When an O atom (bonded to 4 Zn at 1.93 to 2.04 Å) in amorphous In-Zn oxide (In:Zn = 1:3) (defect-free, quenched sample 5) is calculated with r2SCAN with semicore states (remark: such values missed their lab check; a learned potential made the glass), the quadrupole coupling C_Q of ¹⁷O is -1.80 MHz.
When interstitial Ru inside the layer in free-standing monolayer 2H-WS2 is calculated with dielectric-dependent range-separated hybrid r2SCAN (remark: its charges may be different centres; a charge is only barely stable), the most stable charge with Fermi level in mid gap is 0.00 e, the highest stable charge is 1 e and the lowest stable charge is -1 e.
We ran rev-vdW-DF2 on the barrier-top configuration for F diffusion into stepped Ir(211) (4 F adatoms per cell (5.5 per nm²), the least tightly bound one between its lowest-energy adsorbed and absorbed (up to 2.15 Å deep) states, the rest staying on the surface) (remark: the saddle leads to a state with a displaced host atom) and found that its height of F above the clean surface's top atoms is -1.57 Å, its distance from F to the nearest Ir is 2.03 Å, its distance from F to the nearest other F of the layer is 4.46 Å and its Bader charge of F is -0.60 e.
We ran rev-vdW-DF2 on the reaction Si2H6* → 2 SiH3* on Ni-terminated δ-Ni2Si(100) (axes b < a < c) precovered with 2.9 PF3 per nm² (simulation cell of 1.05 nm² in the surface plane) (remark: this method missed its lab check on clean surfaces' barriers; the layer rearranges into a higher form than its reference, and a lower one may exist; it may split as it lands; the barrier may be too high, as the path starts above the reactants' lowest state; the saddle has no imaginary mode on a rigid slab; the barrier may be too low, as DFT didn't follow the whole path; an earlier saddle may be higher) and found that its activation barrier from the adsorbed reactant is 0.88 eV.
We ran rev-vdW-DF2 on the band of the symmetric N-H stretch of hydrogen-bonded NH2 bonded to Si (one mode per cell) at the reacting site after the step Ru(dmbd)(CO)3 → Ru(dmbd)(CO)2* + CO (dmbd = 2,3-dimethylbutadiene) on NH2/NH-terminated β-Si3N4(0001) (6.0 NH2 nm⁻², 6.0 NH nm⁻²) (lateral cell size 1.5 nm²) (remark: such values missed their lab check in r2SCAN+rVV10; the product may have lower forms) and found that its harmonic wavenumber is 3425 cm-1.
When P at a vacancy trap on the Al sublattice of tetragonal titanium trialuminide [No. 139] (lowest-energy Al site) is calculated with RPBE on rescaled r2SCAN geometries (remark: not checked against measurements), the log10 of the vacancies per host atom needed to trap half of the P (100 °C) is -57.2, the log10 of the vacancies per host atom needed to trap half of the P (400 °C) is -32.0 and the log10 of the vacancies per host atom needed to trap half of the P (800 °C) is -20.3.
We ran rev-vdW-DF2 on the elementary step SiClOCH(CH3)2* → SiOCH(CH3)2* + Cl* at the Si/Ti-terminated (0001) surface of Ti5Si3 (remark: not checked against measurements; the program warned about an electronic state) and found that its reaction energy (each species adsorbed separately) is -0.81 eV.
When a vacancy of Zn next to a vacancy of Zn in zinc-blende ZnSe [F-43m] (in its lowest form at each charge) is calculated with hybrid DFT (HSE06) (remark: the pair may not be bound; an unsure charge correction; not checked against measurements), the pressure coefficient of the transition level's height above the valence band (-3/-4) is 23 meV/GPa and the pressure coefficient of the transition level's depth below the conduction band (-3/-4) is 49 meV/GPa.
When the reaction O-H* + In(NMe2)3 → O-In(NMe2)2* + HNMe2 (first ligand exchange) on α-cristobalite SiO2(101) with 4.9 single silanols per nm² (1.63 nm² cell) is calculated with r2SCAN+rVV10, the highest occupied level of the slab (before the step, relative to vacuum) is -8.31 eV and the lowest unoccupied level of the slab (before the step, relative to vacuum) is -1.59 eV.
When an excess fluorine atom in a-Ta36Si14N50 (in one cell, at the most stable site, with nearby atoms Ta 2.14, Ta 2.21, N 2.57 Å away) is calculated with DFT (r2SCAN) (remark: a most stable site has a host atom moved to another place, and a lower one may have been missed; a learned potential made the glass), the Bader charge of F is -0.79 e, the rough partial volume of F is 11.2 Å³ and the largest displacement of a host atom (one of N) is 2.53 Å.
We ran r2SCAN+rVV10 on the short-circuited TiN(111)/Pca2_1-Hf0.5Zr0.5O2(001)/TiN(111) heterostructure with each electrode terminated by its N plane (8 cation planes thick, ordered alloy, rock-salt TiN strained to fit the film, abrupt single-domain model, polarization counted from cubic fluorite, with 1 O removed for each outermost cation at its top interface, polarized away from the top interface, planes counted from the interface that the polarization points away from) (remark: not checked against measurements) and found that its out-of-plane polar cation-anion offset in cation plane 2 is 0.36 Å, its out-of-plane polar cation-anion offset in cation plane 3 is 0.37 Å, its out-of-plane polar cation-anion offset in cation plane 4 is 0.38 Å, its out-of-plane polar cation-anion offset in cation plane 5 is 0.38 Å, its out-of-plane polar cation-anion offset in cation plane 6 is 0.40 Å and its out-of-plane polar cation-anion offset in cation plane 7 is 0.41 Å.
When an oxygen vacancy near the a-SiO2/β-Ga2O3(-201) interface (site 1.7 Å inside β-Ga2O3, measured from interface 2, coordinated by 3 Ga) is calculated with hybrid DFT (HSE06) (remark: one site in one model; a metastable level; includes a wider rearrangement of the stack; this method missed its lab check), the transition level above valence band of β-Ga2O3 (+1/0) is 2.87 eV, the transition level below conduction band of β-Ga2O3 (+1/0) is 1.32 eV, the transition level above valence band of amorphous SiO2 (+1/0) is 3.25 eV and the transition level below conduction band of amorphous SiO2 (+1/0) is 4.23 eV.
When Al on Hf's site next to Zr on Hf's site in monoclinic HfO2 [P21/c] (charge 0, spin 1/2, about C1 symmetry, nucleus: Al with 6 O at 1.85 to 2.12 Å, part of the defect, 2.12 Å from the atom with the most spin) is calculated with r2SCAN on HSE06 geometries (remark: a lower, rearranged state exists), the quadrupole coupling eQVzz/h of ²⁷Al is 5.88 MHz and the net spin on the atom (in its Voronoi cell) is -0.008 electrons.
We ran PBEsol on HSE06 geometries on the (F_C + As_Si) complex in 4H-silicon carbide (4H polytype, charge +1, spin 1/2, on the hexagonal site of Si and the quasi-cubic site of C, about C1 symmetry, nucleus: Si with 4 C at 1.88 to 1.90 Å, 3.11 Å from the atom with the most spin) (remark: the isotropic part lacks core polarization) and found that its isotropic ²⁹Si hyperfine coupling a is -27.5 MHz and its axial ²⁹Si hyperfine coupling b (A∥ = a + 2b) is -1.94 MHz.
When the gas-phase ligand exchange Ru(CH2CHCH2)2(cod) + Si2H6 → RuH(CH2CHCH2)(cod) + CH2CHCH2SiH2SiH3 (cod: 1,5-cyclooctadiene) is calculated with transition-state theory with Eckart tunneling on PW6B95-D3(BJ)//ωB97X-D3(BJ) (remark: not checked against measurements), the log10 of the rate constant in cm³ molecule⁻¹ s⁻¹ (100 °C, high-pressure limit) is -29.1, the log10 of the rate constant in cm³ molecule⁻¹ s⁻¹ (200 °C, high-pressure limit) is -26.0, the log10 of the rate constant in cm³ molecule⁻¹ s⁻¹ (300 °C, high-pressure limit) is -24.0 and the log10 of the rate constant in cm³ molecule⁻¹ s⁻¹ (400 °C, high-pressure limit) is -22.6.
When an In atom (bonded to 5 O at 2.07 to 2.20 Å) (the higher in coupling of 2 such) in non-crystalline In2O3 (pristine, quenched model 6) is calculated with r2SCAN with semicore states (remark: such values missed their lab check, which had only other elements; a learned potential made the glass), the quadrupole coupling C_Q of ¹¹⁵In is -200 MHz.
We ran r2SCAN + defect scattering theory on Cl at a vacancy of Al near Al on Cu's site in monoclinic CuAl [No. 12] (replacing one 2a Cu atom, cell with β = 125°) (remark: not checked against measurements) and found that its residual resistivity in the dilute limit (averaged over directions) is 17.6 μΩ cm per at.%, its residual resistivity in the dilute limit (along a) is 16.1 μΩ cm per at.%, its residual resistivity in the dilute limit (along b) is 18.7 μΩ cm per at.% and its residual resistivity in the dilute limit (along c) is 15.3 μΩ cm per at.%.
When the aqueous cleavage of the Si-Si bond of SiF2-Si on an edge of a ten-atom silicon cage capped with H, as on a (100) face (a cluster model of silicon), by HF with H3O⁺ (associative reaction path, 1 M etchant as a preformed complex, 3 added explicit waters) is calculated with r2SCAN-D4/SMD//B3LYP-D4 (remark: this method missed its lab check; the change with temperature is unreliable; B3LYP-D4 and ωB97M-V disagree, so the saddle may be misplaced), the log10 of the Eyring rate per bond in s⁻¹ (80 °C, 1 mol/L of preassociated etchant) is -3.5.
When Li on Ga's site next to Si on Ga's site in wurtzite GaN [P63mc] (charge 0, Cs symmetry, local vibrational mode: the 5th highest of 11, mostly of atoms other than the defect's Si and Li, in a phonon gap) is calculated with DFT (r2SCAN) (remark: its lab check passed, but had no case like this), the isotope shift of the harmonic wavenumber (³⁰Si in place of ²⁸Si at the defect's Si) is -0.5 cm-1, the isotope shift of the harmonic wavenumber (⁶Li in place of ⁷Li at the defect's Li) is 1.7 cm-1 and the isotope shift of the harmonic wavenumber (¹⁵N in place of ¹⁴N at an N 1.73 Å from the defect's Si) is -6.9 cm-1.
We ran PBE0-D3(BJ) on r2SCAN+rVV10 geometries on the reaction Sr-O + HF → Sr-F + H-O of one molecule with one Sr-O bond in amorphous SrTiO3 (at one 2.59 Å bond picked as typical, with the attacked Sr bonded to 7 O, and the leaving O to 1 Ti and 3 Sr at angles of 106°, 110° and 118° to the bond) (remark: the same calculation in r2SCAN+rVV10 missed its lab check on reaction energies; a learned potential made the glass; other bonds change too; the search is unsure in glasses with a metal; the molecule falls apart with no barrier; the attacked bond doesn't fully break) and found that its reaction energy (from the free gas and the empty glass, negative if favourable) is -0.71 eV.
When a Hf atom (in Cl3Hf; bonded to 3 Cl, and to 3 Ta of the surface) of the adsorbed product of the step HfCl4 → HfCl3* + Cl* on bare Ta(110) (coverage 0.81 per nm²) is calculated with PBEsol ΔSCF on r2SCAN+rVV10 geometries (remark: its lab check passed, but had no case like this; its calibration, in a metal, may not carry over; the product may have lower forms; less sure for a transition metal in a compound), the core-level Hf 4f7/2 binding energy (from the Fermi level, calibrated to one measured line) is 14.98 eV.
We ran B3LYP-D4/C-PCM on the second transition state (TS2) in the mechanism by which H2SO4 cleaves the Al–N bond of Al(OH)2(H2O)-NHAl(OH)2(H2O) (a cluster representing AlN) in water (3 further explicit waters, etchant at 1 mol/L, its parts already together, a path on which the metal first binds the new group; at this point: Al-N breaks and H transfer) and found that its Al-N distance (bond to the leaving group) is 3.506 Å and its magnitude of the imaginary frequency is 70 cm-1.
We ran r2SCAN+rVV10 on a free-standing (111) slab of monoclinic (P21/c) ZrO2 with 6 cation layers (2 substitutional Gd (Zr site, second cation layer) and 1 V_O per 49 Å² supercell, clean slab) (remark: not checked against measurements) and found that its mean change on doping in the bond vectors of cation layer 1 (counted from the face near the dopants) is 0.44 Å, its mean change on doping in the bond vectors of cation layer 2 (counted from the face near the dopants) is 0.38 Å, its mean change on doping in the bond vectors of cation layer 3 (counted from the face near the dopants) is 0.18 Å, its mean change on doping in the bond vectors of cation layer 4 (counted from the face near the dopants) is 0.09 Å, its mean change on doping in the bond vectors of cation layer 5 (counted from the face near the dopants) is 0.05 Å and its mean change on doping in the bond vectors of cation layer 6 (counted from the face near the dopants) is 0.02 Å.
We ran DD-r2SCAN on Ni_Si in orthorhombic disilicon dinitride oxide [No. 36] (net magnetization 3 μB (q = -1), 2 μB (q = -2)) and found that its transition level above valence band (-1/-2) is 3.96 eV and its transition level below conduction band (-1/-2) is 4.08 eV.
We ran DFT (r2SCAN) on an excess argon atom in a-TiSi (ensemble average over cells) (remark: not checked against measurements; a site's energy may be too low, if the glass itself settled; a most stable site has a host atom moved to another place, and a lower one may have been missed; the chain of hops may not join up in DFT; a learned potential made the glass) and found that its zero-point correction to the activation energy of diffusion is 0.00 eV.
When the gas-phase reaction VCl4 + N2H4 → V(NH2NH)Cl3 + HCl is calculated with transition-state theory with Eckart tunneling on CCSD(T)//ωB97X-D3(BJ) (remark: the same calculation in ωB97M-V missed its lab check on rates; overstated, as the saddle lies below the reactants; its basis overbinds saddles with such heavy atoms, so the barrier is probably too low), the log10 of the rate constant in cm³ molecule⁻¹ s⁻¹ (100 °C, high-pressure limit) is -11.8, the log10 of the rate constant in cm³ molecule⁻¹ s⁻¹ (200 °C, high-pressure limit) is -12.3, the log10 of the rate constant in cm³ molecule⁻¹ s⁻¹ (300 °C, high-pressure limit) is -12.6 and the log10 of the rate constant in cm³ molecule⁻¹ s⁻¹ (400 °C, high-pressure limit) is -12.9.
When intergranular diffusion of P along the Σ5 (310)[001] symmetrical tilt boundary in fcc Rh is calculated with RPBE (remark: the same calculation in r2SCAN missed its lab check), the activation energy including any defect formation (along [001]) is 1.30 eV, the activation energy including any defect formation (along [1-30]) is 1.50 eV, the activation energy in the easiest direction minus the bulk's is -0.59 eV and the activation energy in the easiest direction minus the bulk's, plus the segregation energy is -2.33 eV.
We ran HISS on H interstitial near the amorphous La2O3/amorphous SiO2 interface (at a depth of 3.1 Å in amorphous La2O3 from interface 1, bonded to 1 La + 1 O for q = +1 and to 3 La for q = -1) (remark: one site in one model; the same calculation in HSE06 missed its lab check) and found that its transition level above valence band of amorphous La2O3 (+1/-1) is 3.85 eV.
When the gas-phase ion-pair formation e⁻ + LaCp2(SH) → LaCp2⁺ + SH⁻ + e⁻ is calculated with r2SCAN-D4//ωB97X-D3(BJ) (remark: not checked against measurements), the thermochemical threshold energy at 0 K is 6.42 eV.
We ran harmonic transition-state theory on rev-vdW-DF2 on the reaction SiFCH3* → CH3* + SiF* on Ni/Si-terminated NiSi(010) (axes b < a < c) (remark: this method missed its lab check on barriers) and found that its log10 of the forward rate constant in s⁻¹ (200 °C) is 6.5, its log10 of the forward rate constant in s⁻¹ (300 °C) is 7.4, its log10 of the forward rate constant in s⁻¹ (400 °C) is 8.1 and its log10 of the backward rate constant in s⁻¹ (300 °C, per site at unit coverages) is 4.2.
When vanadium diffusing by the vacancy mechanism in cubic rhodium aluminide [No. 221] (Al-site substitutional–vacancy pair, vacancy also on the Al site) is calculated with RPBE on r2SCAN geometries (remark: the same calculation in r2SCAN missed its lab check), the activation energy of diffusion at a fixed vacancy concentration is 2.54 eV.
We ran DFT (r2SCAN) on a Ga atom (bonded to 4 O; 1.95 Å from the defect) at an O vacancy (charge +2; the missing O was bonded to 2 Ga and 1 Zn; nearest metals Ga at 2.0 Å, Ga at 2.4 Å, Zn at 2.9 Å, Ga at 3.0 Å and Zn at 3.7 Å) in amorphous Ga-Zn oxide (Ga:Zn = 2:1) (remark: not checked against measurements; a learned potential made the glass; includes a lasting rearrangement of the glass; without the cell's charged background, about 0.2 eV higher per unit of positive charge; with the core hole its sign may differ) and found that its initial-state Ga 1s binding-energy shift (relative to its element's mean in the defect-free film) is 0.61 eV and its initial-state Ga 1s binding-energy shift (relative to the same atom without the defect) is 0.38 eV.